Simulation summary

face-centered tetragonal In (001) surface, 9.1 Å slab by PW91 -> work function 3.9 eV; vs observed: In (tetragonal, I4/mmm): work function 4.12 eV